CaAg₂SiS₄ (Pmn2₁, orthorhombic) was studied in r²SCAN, where its conduction-band effective mass equals 0.27 m₀.